Simulation summary

r2SCAN+rVV10 gives orthorhombic CsNdZnTe3 (Cmcm) an elastic constant (C44) of 4.6 GPa, an elastic constant (C55) of 16.9 GPa and an elastic constant (C66) of 15.7 GPa.
r2SCAN predicts that monoclinic TiMnAu6 (C2/m) has an elastic constant (C46) of 8.1 GPa.
r2SCAN gives Y2CrZnAs2O2 (P-4m2) an elastic constant (C11) of 175 GPa, an elastic constant (C12) of 59.0 GPa, an elastic constant (C13) of 51.3 GPa, an elastic constant (C33) of 112 GPa, an elastic constant (C44) of 28.5 GPa and an elastic constant (C66) of 60.7 GPa.
r2SCAN gives hexagonal Y3Au2Al3 (P-62m) an elastic constant (C11) of 112 GPa, an elastic constant (C12) of 63.3 GPa, an elastic constant (C13) of 77.3 GPa, an elastic constant (C33) of 93.9 GPa and an elastic constant (C44) of 63.7 GPa.